First-principles data

## trigonal ordered In₀.₅Al₀.₅Sb (P3m1), uniaxial strain ε = -1% along [112̄0]
GLLB-SC results
electron effective mass: 0.06 m_0